Relaxed structures from a DFT study of interstitial H at the 1/2⟨110⟩ 60° dislocation in Pt (Fm-3m)

They can include metastable forms and reference structures, such as a clean host or a free molecule. Learned potentials proposed many of the starting structures, and made any amorphous part.

The defect in the dipole's cell (HPt630), relaxed in PBEsol with the first 429 atoms held:
631
Lattice="42.2779 0 -0.6929 1.1936 27.1104 0.6847 0 0 8.3149" pbc="T T T"
Pt 19.886 1.14 -0.294
Pt 26.504 3.087 -0.287
Pt 40.86 10.074 -0.264
Pt 42.398 12.442 -0.335
Pt 14.929 1.365 -0.198
Pt 28.166 5.28 -0.194
Pt 23.306 5.441 -0.23
Pt 25.012 7.633 -0.173
Pt 39.349 7.726 -0.17
Pt 36.134 9.88 -0.16
Pt 41.211 3.319 -0.053
Pt 33.006 5.25 -0.098
Pt 37.839 5.403 -0.083
Pt 29.799 7.508 -0.136
Pt 34.577 7.553 -0.115
Pt 31.403 9.778 -0.118
Pt 26.667 9.852 -0.117
Pt 28.278 12.093 -0.078
Pt 23.578 12.271 -0.046
Pt 25.168 14.496 0.01
Pt 20.491 14.74 0.061
Pt 22.11 16.962 0.119
Pt 6.497 8.136 0.16
Pt 19.104 19.406 0.208
Pt 20.867 21.591 0.25
Pt 3.283 10.302 0.276
Pt 22.611 23.738 0.27
Pt 24.325 25.874 0.278
Pt 1.832 7.935 0.397
Pt 19.376 26.111 0.375
Pt 3.902 3.552 0.641
Pt 0.425 5.613 0.55
Pt 2.385 1.282 0.67
Pt 5.384 5.79 0.67
Pt 7.409 1.505 0.841
Pt 22.359 1.022 1.047
Pt 17.409 1.259 1.143
Pt 24.053 3.176 1.091
Pt 12.444 1.446 1.191
Pt 19.124 3.394 1.151
Pt 9.064 3.68 1.159
Pt 30.59 5.237 1.244
Pt 25.738 5.352 1.16
Pt 20.866 5.542 1.173
Pt 15.929 5.752 1.247
Pt 27.405 7.556 1.227
Pt 22.625 7.728 1.214
Pt 41.734 7.829 1.162
Pt 38.498 9.97 1.181
Pt 14.135 3.605 1.255
Pt 35.419 5.313 1.308
Pt 40.266 5.507 1.277
Pt 10.762 5.854 1.346
Pt 32.19 7.507 1.269
Pt 36.963 7.631 1.253
Pt 17.899 7.949 1.26
Pt 13.284 8.148 1.343
Pt 29.034 9.793 1.27
Pt 33.769 9.811 1.255
Pt 24.306 9.941 1.27
Pt 19.616 10.17 1.302
Pt 25.925 12.167 1.324
Pt 42.171 1.156 1.377
Pt 8.763 8.133 1.436
Pt 14.958 10.408 1.369
Pt 21.236 12.392 1.36
Pt 16.558 12.638 1.411
Pt 22.828 14.614 1.423
Pt 7.009 26.345 1.436
Pt 10.299 10.499 1.458
Pt 11.866 12.784 1.473
Pt 18.149 14.861 1.467
Pt 13.451 15.044 1.499
Pt 8.742 15.061 1.545
Pt 24.44 16.837 1.476
Pt 19.773 17.083 1.526
Pt 15.062 17.283 1.539
Pt 10.327 17.362 1.539
Pt 7.154 19.589 1.536
Pt 3.893 21.74 1.505
Pt 8.726 21.892 1.52
Pt 5.439 24.047 1.453
Pt 5.625 10.413 1.583
Pt 7.17 12.741 1.56
Pt 4.032 14.919 1.631
Pt 5.595 17.263 1.58
Pt 21.477 19.298 1.577
Pt 16.719 19.502 1.596
Pt 11.931 19.631 1.558
Pt 23.322 21.483 1.603
Pt 13.566 21.857 1.617
Pt 10.327 24.161 1.561
Pt 4.186 8.041 1.68
Pt 0.937 10.184 1.742
Pt 2.468 12.557 1.679
Pt 18.426 21.693 1.653
Pt 20.14 23.853 1.695
Pt 15.229 24.049 1.711
Pt 21.849 25.993 1.715
Pt 11.971 26.372 1.709
Pt 16.908 26.219 1.792
Pt 2.878 5.714 1.933
Pt 1.406 3.435 2.005
Pt 4.893 1.414 2.082
Pt 6.46 3.672 2.175
Pt 42.398 12.442 2.437
Pt 19.886 1.14 2.478
Pt 9.943 1.492 2.474
Pt 26.504 3.087 2.484
Pt 21.594 3.28 2.498
Pt 23.306 5.441 2.541
Pt 40.859 10.074 2.507
Pt 14.929 1.365 2.573
Pt 16.637 3.508 2.587
Pt 28.166 5.28 2.577
Pt 18.411 5.65 2.59
Pt 8.079 5.824 2.644
Pt 29.799 7.508 2.636
Pt 25.012 7.633 2.599
Pt 39.349 7.726 2.602
Pt 20.252 7.835 2.617
Pt 36.134 9.88 2.612
Pt 41.211 3.319 2.719
Pt 11.615 3.668 2.662
Pt 33.006 5.25 2.674
Pt 37.839 5.403 2.688
Pt 13.394 5.828 2.683
Pt 34.577 7.553 2.657
Pt 15.576 8.061 2.684
Pt 31.403 9.778 2.654
Pt 26.667 9.852 2.654
Pt 21.955 10.049 2.667
Pt 17.285 10.295 2.717
Pt 28.278 12.093 2.694
Pt 23.578 12.271 2.726
Pt 11.017 8.177 2.773
Pt 12.629 10.482 2.798
Pt 18.898 12.518 2.77
Pt 14.214 12.732 2.826
Pt 25.168 14.496 2.782
Pt 20.491 14.74 2.833
Pt 4.534 26.236 2.789
Pt 6.497 8.136 2.932
Pt 7.97 10.47 2.898
Pt 9.519 12.784 2.899
Pt 15.803 14.967 2.87
Pt 11.096 15.078 2.904
Pt 22.11 16.962 2.891
Pt 17.423 17.193 2.923
Pt 7.96 17.331 2.938
Pt 12.695 17.344 2.923
Pt 4.767 19.512 2.939
Pt 9.541 19.634 2.925
Pt 6.312 21.83 2.886
Pt 11.142 21.902 2.95
Pt 7.883 24.131 2.87
Pt 9.486 26.403 2.935
Pt 3.283 10.302 3.048
Pt 4.817 12.664 3.001
Pt 6.387 15.004 2.968
Pt 3.231 17.173 3.01
Pt 19.104 19.406 2.98
Pt 14.325 19.58 2.967
Pt 20.867 21.591 3.021
Pt 15.994 21.783 3.035
Pt 22.611 23.738 3.042
Pt 12.779 24.121 3.044
Pt 24.325 25.874 3.05
Pt 1.679 14.814 3.077
Pt 17.681 23.958 3.103
Pt 19.376 26.111 3.147
Pt 1.832 7.935 3.169
Pt 14.443 26.308 3.173
Pt 0.425 5.613 3.322
Pt 2.385 1.282 3.441
Pt 3.902 3.552 3.412
Pt 5.385 5.79 3.442
Pt 7.409 1.505 3.613
Pt 22.359 1.022 3.818
Pt 17.409 1.259 3.915
Pt 24.053 3.176 3.863
Pt 19.124 3.394 3.923
Pt 9.064 3.68 3.931
Pt 25.738 5.352 3.931
Pt 20.866 5.543 3.944
Pt 41.734 7.829 3.933
Pt 12.444 1.446 3.963
Pt 14.135 3.605 4.027
Pt 30.59 5.237 4.016
Pt 40.266 5.507 4.048
Pt 15.929 5.752 4.018
Pt 32.19 7.507 4.04
Pt 27.405 7.556 3.998
Pt 36.963 7.631 4.025
Pt 22.625 7.728 3.986
Pt 17.9 7.949 4.032
Pt 29.034 9.793 4.042
Pt 33.769 9.811 4.026
Pt 24.306 9.941 4.042
Pt 38.498 9.97 3.953
Pt 42.171 1.156 4.149
Pt 35.419 5.313 4.079
Pt 10.763 5.854 4.118
Pt 13.284 8.148 4.114
Pt 19.616 10.17 4.074
Pt 14.958 10.408 4.14
Pt 25.925 12.167 4.095
Pt 21.236 12.392 4.132
Pt 8.763 8.133 4.208
Pt 10.299 10.499 4.23
Pt 16.558 12.638 4.183
Pt 11.866 12.784 4.245
Pt 22.828 14.614 4.195
Pt 18.149 14.861 4.239
Pt 24.44 16.837 4.247
Pt 5.439 24.047 4.225
Pt 7.009 26.345 4.208
Pt 7.17 12.741 4.331
Pt 13.451 15.044 4.271
Pt 8.742 15.061 4.316
Pt 19.773 17.083 4.298
Pt 15.062 17.283 4.311
Pt 10.327 17.362 4.311
Pt 21.477 19.298 4.349
Pt 7.153 19.589 4.308
Pt 11.931 19.631 4.33
Pt 3.893 21.74 4.277
Pt 8.726 21.892 4.292
Pt 10.327 24.161 4.332
Pt 5.625 10.413 4.355
Pt 2.468 12.557 4.45
Pt 4.032 14.919 4.403
Pt 5.595 17.263 4.352
Pt 16.719 19.502 4.367
Pt 23.322 21.483 4.375
Pt 18.426 21.693 4.425
Pt 13.566 21.857 4.389
Pt 4.186 8.041 4.452
Pt 0.937 10.184 4.514
Pt 20.14 23.853 4.467
Pt 15.229 24.049 4.482
Pt 21.849 25.992 4.487
Pt 11.971 26.372 4.48
Pt 16.908 26.219 4.564
Pt 2.878 5.714 4.705
Pt 1.406 3.435 4.777
Pt 4.894 1.414 4.854
Pt 6.46 3.672 4.947
Pt 19.886 1.14 5.25
Pt 9.943 1.492 5.246
Pt 42.398 12.442 5.208
Pt 14.929 1.365 5.345
Pt 26.504 3.087 5.256
Pt 21.594 3.28 5.27
Pt 28.166 5.28 5.349
Pt 23.306 5.441 5.313
Pt 40.859 10.074 5.279
Pt 16.638 3.508 5.359
Pt 11.615 3.668 5.433
Pt 33.006 5.25 5.445
Pt 18.412 5.65 5.362
Pt 8.079 5.824 5.416
Pt 29.799 7.508 5.408
Pt 25.012 7.633 5.37
Pt 34.577 7.553 5.428
Pt 39.349 7.726 5.373
Pt 20.252 7.835 5.389
Pt 31.403 9.778 5.425
Pt 26.667 9.852 5.426
Pt 36.134 9.88 5.384
Pt 21.955 10.049 5.439
Pt 41.211 3.319 5.491
Pt 37.839 5.403 5.46
Pt 13.394 5.828 5.455
Pt 15.576 8.061 5.456
Pt 11.017 8.177 5.545
Pt 17.285 10.295 5.489
Pt 28.278 12.093 5.466
Pt 23.578 12.271 5.498
Pt 18.898 12.518 5.542
Pt 12.629 10.482 5.569
Pt 14.214 12.732 5.597
Pt 25.168 14.495 5.554
Pt 20.491 14.74 5.604
Pt 15.803 14.967 5.641
Pt 7.883 24.131 5.642
Pt 4.534 26.236 5.56
Pt 6.497 8.136 5.703
Pt 7.97 10.47 5.67
Pt 9.519 12.784 5.67
Pt 6.387 15.004 5.739
Pt 11.096 15.078 5.675
Pt 22.11 16.962 5.663
Pt 17.423 17.193 5.695
Pt 7.96 17.331 5.71
Pt 12.695 17.344 5.695
Pt 4.767 19.512 5.711
Pt 9.541 19.634 5.697
Pt 14.325 19.58 5.739
Pt 6.312 21.83 5.658
Pt 11.142 21.902 5.722
Pt 9.486 26.403 5.706
Pt 3.283 10.302 5.819
Pt 4.817 12.664 5.772
Pt 1.679 14.814 5.848
Pt 3.231 17.173 5.782
Pt 19.104 19.406 5.751
Pt 20.867 21.591 5.793
Pt 15.994 21.783 5.807
Pt 22.61 23.738 5.813
Pt 12.779 24.121 5.815
Pt 24.325 25.874 5.822
Pt 1.832 7.935 5.94
Pt 17.68 23.958 5.875
Pt 19.376 26.111 5.919
Pt 14.443 26.308 5.944
Pt 0.425 5.613 6.093
Pt 2.385 1.282 6.213
Pt 3.902 3.552 6.184
Pt 5.385 5.79 6.213
Pt 7.409 1.505 6.384
Pt 22.359 1.022 6.59
Pt 24.053 3.176 6.634
Pt 17.409 1.259 6.687
Pt 12.444 1.446 6.735
Pt 19.124 3.394 6.695
Pt 9.064 3.68 6.702
Pt 25.738 5.352 6.703
Pt 20.866 5.543 6.716
Pt 41.734 7.829 6.705
Pt 38.498 9.97 6.725
Pt 14.135 3.605 6.798
Pt 30.59 5.237 6.788
Pt 40.266 5.507 6.82
Pt 15.929 5.752 6.79
Pt 32.19 7.507 6.812
Pt 27.405 7.556 6.77
Pt 36.963 7.631 6.797
Pt 22.625 7.728 6.758
Pt 17.9 7.949 6.803
Pt 29.034 9.793 6.814
Pt 33.769 9.811 6.798
Pt 24.306 9.941 6.814
Pt 19.616 10.17 6.846
Pt 42.171 1.156 6.921
Pt 35.419 5.313 6.851
Pt 10.762 5.854 6.889
Pt 13.284 8.148 6.886
Pt 14.958 10.408 6.912
Pt 25.925 12.167 6.867
Pt 21.236 12.392 6.904
Pt 8.763 8.133 6.98
Pt 10.299 10.499 7.002
Pt 16.558 12.638 6.954
Pt 11.866 12.784 7.017
Pt 22.828 14.614 6.966
Pt 18.149 14.861 7.011
Pt 13.451 15.044 7.042
Pt 24.44 16.837 7.019
Pt 3.893 21.74 7.048
Pt 5.439 24.047 6.996
Pt 7.009 26.345 6.979
Pt 5.625 10.413 7.126
Pt 7.17 12.741 7.103
Pt 8.742 15.061 7.088
Pt 19.773 17.083 7.07
Pt 5.595 17.263 7.123
Pt 15.062 17.283 7.083
Pt 10.327 17.362 7.083
Pt 21.477 19.298 7.12
Pt 16.719 19.502 7.139
Pt 7.153 19.589 7.08
Pt 11.931 19.631 7.101
Pt 23.322 21.483 7.147
Pt 8.726 21.892 7.063
Pt 10.327 24.161 7.104
Pt 4.186 8.041 7.224
Pt 2.468 12.557 7.222
Pt 4.032 14.919 7.174
Pt 18.426 21.693 7.196
Pt 13.566 21.857 7.16
Pt 20.14 23.853 7.239
Pt 0.937 10.184 7.286
Pt 15.229 24.049 7.254
Pt 21.849 25.992 7.259
Pt 16.908 26.219 7.336
Pt 11.971 26.372 7.252
Pt 1.406 3.435 7.549
Pt 2.878 5.714 7.477
Pt 4.893 1.414 7.625
Pt 6.46 3.672 7.718
Pt 9.943 1.492 8.018
Pt 21.594 3.28 8.042
Pt 16.637 3.508 8.131
Pt 18.411 5.65 8.134
Pt 11.615 3.668 8.205
Pt 8.079 5.824 8.187
Pt 13.393 5.828 8.227
Pt 20.252 7.835 8.16
Pt 15.576 8.061 8.227
Pt 21.955 10.049 8.211
Pt 11.017 8.177 8.317
Pt 17.285 10.295 8.261
Pt 12.629 10.482 8.341
Pt 18.898 12.518 8.314
Pt 4.533 26.236 8.332
Pt 7.97 10.47 8.442
Pt 14.214 12.732 8.369
Pt 9.519 12.784 8.442
Pt 15.803 14.967 8.413
Pt 11.096 15.078 8.447
Pt 6.312 21.83 8.429
Pt 7.883 24.131 8.414
Pt 4.817 12.664 8.544
Pt 6.387 15.004 8.511
Pt 17.423 17.193 8.467
Pt 7.96 17.331 8.482
Pt 12.695 17.344 8.467
Pt 4.767 19.512 8.483
Pt 9.541 19.634 8.468
Pt 14.325 19.58 8.511
Pt 11.142 21.902 8.493
Pt 9.485 26.403 8.478
Pt 1.679 14.814 8.62
Pt 3.231 17.173 8.554
Pt 15.994 21.783 8.578
Pt 17.68 23.958 8.647
Pt 12.779 24.121 8.587
Pt 14.443 26.308 8.716
Pt 24.824 0.917 -0.369
Pt 29.758 0.776 -0.291
Pt 39.262 14.587 -0.26
Pt 37.698 12.223 -0.21
Pt 31.408 2.981 -0.138
Pt 32.986 12.076 -0.122
Pt 29.86 14.352 -0.051
Pt 34.559 14.391 -0.137
Pt 34.723 0.794 -0.012
Pt 39.683 1.033 0.012
Pt 36.293 3.094 -0.03
Pt 31.428 16.63 -0.036
Pt 32.974 18.968 -0.013
Pt 26.769 16.727 0.054
Pt 28.449 18.987 0.08
Pt 30.902 21.284 0.091
Pt 23.829 19.182 0.162
Pt 25.798 21.38 0.175
Pt 27.593 23.534 0.171
Pt 29.282 25.7 0.233
Pt 32.641 23.476 0.267
Pt 34.317 25.636 0.58
Pt 36.346 21.35 0.774
Pt 37.825 23.588 0.784
Pt 42.801 23.826 0.782
Pt 39.344 25.859 0.755
Pt 41.315 21.532 0.876
Pt 27.287 0.833 1.021
Pt 39.903 19.21 1.023
Pt 28.953 3.021 1.149
Pt 40.05 12.329 1.115
Pt 41.609 14.702 1.061
Pt 38.45 16.843 1.142
Pt 35.342 12.135 1.226
Pt 36.913 14.476 1.191
Pt 32.248 0.742 1.26
Pt 33.851 3.011 1.325
Pt 30.631 12.059 1.29
Pt 32.208 14.349 1.296
Pt 33.763 16.657 1.296
Pt 35.238 19.002 1.256
Pt 37.199 0.905 1.407
Pt 38.746 3.203 1.354
Pt 27.512 14.403 1.368
Pt 29.098 16.654 1.397
Pt 30.717 18.957 1.423
Pt 2.048 26.111 1.41
Pt 26.154 19.071 1.509
Pt 28.327 21.308 1.513
Pt 33.635 21.314 1.534
Pt 30.107 23.482 1.541
Pt 2.382 19.418 1.591
Pt 25.096 23.626 1.606
Pt 26.801 25.774 1.622
Pt 0.87 17.07 1.684
Pt 31.779 25.666 1.715
Pt 35.262 23.467 2.02
Pt 36.836 25.725 2.114
Pt 41.838 25.988 2.124
Pt 40.326 23.709 2.19
Pt 42.278 19.315 2.338
Pt 38.861 21.429 2.265
Pt 24.824 0.917 2.402
Pt 40.795 16.96 2.448
Pt 29.759 0.777 2.482
Pt 39.262 14.587 2.512
Pt 37.547 19.103 2.51
Pt 31.408 2.982 2.634
Pt 32.986 12.077 2.65
Pt 37.698 12.224 2.561
Pt 34.559 14.394 2.634
Pt 36.11 16.723 2.606
Pt 36.294 3.095 2.742
Pt 29.86 14.353 2.721
Pt 31.429 16.635 2.736
Pt 32.972 18.989 2.748
Pt 34.726 0.796 2.76
Pt 39.684 1.034 2.784
Pt 26.769 16.727 2.825
Pt 2.987 23.941 2.84
Pt 28.449 18.988 2.853
Pt 23.83 19.183 2.933
Pt 30.954 21.287 2.856
Pt 25.807 21.381 2.947
Pt 1.47 21.638 2.918
Pt 27.597 23.536 2.942
Pt 32.654 23.482 3.023
Pt 29.284 25.702 3.005
Pt 34.321 25.642 3.35
Pt 36.35 21.349 3.535
Pt 39.348 25.861 3.526
Pt 41.313 21.532 3.644
Pt 37.83 23.588 3.556
Pt 42.802 23.826 3.553
Pt 27.288 0.834 3.793
Pt 41.608 14.702 3.833
Pt 39.903 19.208 3.794
Pt 28.954 3.021 3.921
Pt 40.05 12.329 3.886
Pt 38.449 16.84 3.912
Pt 32.251 0.741 4.032
Pt 35.342 12.135 3.997
Pt 36.913 14.474 3.963
Pt 35.239 18.994 4.024
Pt 33.851 3.011 4.097
Pt 38.746 3.203 4.126
Pt 30.631 12.06 4.062
Pt 27.513 14.403 4.139
Pt 32.208 14.351 4.067
Pt 33.762 16.66 4.065
Pt 37.2 0.906 4.179
Pt 29.098 16.655 4.168
Pt 30.72 18.96 4.193
Pt 2.049 26.111 4.182
Pt 26.154 19.07 4.281
Pt 28.33 21.31 4.283
Pt 33.573 21.306 4.267
Pt 30.113 23.484 4.307
Pt 2.382 19.417 4.363
Pt 25.097 23.626 4.377
Pt 26.802 25.774 4.394
Pt 0.87 17.07 4.456
Pt 31.786 25.665 4.486
Pt 35.269 23.484 4.781
Pt 36.845 25.729 4.887
Pt 41.84 25.989 4.896
Pt 38.868 21.428 5.034
Pt 40.329 23.71 4.961
Pt 42.277 19.315 5.11
Pt 24.824 0.917 5.174
Pt 40.794 16.96 5.22
Pt 29.761 0.775 5.253
Pt 37.698 12.222 5.333
Pt 39.262 14.586 5.284
Pt 37.55 19.096 5.278
Pt 31.408 2.981 5.406
Pt 32.986 12.077 5.421
Pt 34.559 14.393 5.405
Pt 36.108 16.719 5.377
Pt 34.724 0.795 5.532
Pt 36.293 3.095 5.514
Pt 29.86 14.353 5.493
Pt 31.429 16.632 5.507
Pt 32.979 18.977 5.524
Pt 39.685 1.034 5.556
Pt 26.769 16.727 5.597
Pt 28.45 18.986 5.623
Pt 30.899 21.285 5.63
Pt 2.987 23.941 5.611
Pt 23.829 19.182 5.705
H 34.662 21.296 5.717
Pt 25.798 21.38 5.717
Pt 1.467 21.638 5.689
Pt 27.595 23.535 5.712
Pt 32.645 23.481 5.797
Pt 29.285 25.701 5.776
Pt 34.323 25.636 6.126
Pt 36.382 21.34 6.33
Pt 37.835 23.591 6.328
Pt 42.801 23.826 6.325
Pt 39.35 25.862 6.299
Pt 41.311 21.532 6.418
Pt 27.287 0.833 6.564
Pt 41.608 14.702 6.604
Pt 39.901 19.209 6.566
Pt 28.953 3.021 6.692
Pt 40.05 12.329 6.658
Pt 36.913 14.474 6.734
Pt 38.448 16.841 6.685
Pt 32.248 0.74 6.803
Pt 30.631 12.059 6.833
Pt 35.342 12.135 6.769
Pt 32.208 14.348 6.839
Pt 33.762 16.652 6.837
Pt 35.242 18.981 6.805
Pt 33.851 3.01 6.868
Pt 38.745 3.203 6.898
Pt 27.512 14.403 6.911
Pt 29.098 16.654 6.94
Pt 37.197 0.904 6.951
Pt 30.722 18.957 6.964
Pt 2.049 26.111 6.954
Pt 26.154 19.07 7.052
Pt 2.382 19.418 7.134
Pt 28.311 21.307 7.056
Pt 33.502 21.309 7.127
Pt 30.104 23.483 7.081
Pt 25.096 23.626 7.149
Pt 0.87 17.07 7.227
Pt 26.802 25.773 7.165
Pt 31.782 25.662 7.26
Pt 35.253 23.459 7.568
Pt 40.327 23.708 7.735
Pt 36.834 25.722 7.657
Pt 41.838 25.988 7.668
Pt 38.862 21.429 7.813
Pt 42.277 19.315 7.881
Pt 40.794 16.96 7.991
Pt 37.549 19.102 8.056
Pt 36.109 16.719 8.153
Pt 2.986 23.94 8.383
Pt 1.467 21.638 8.461
